First-principles data

Co2BeAl (Fm-3m), (210) surface, no spin
functional: r²SCAN
work function: 4.46 eV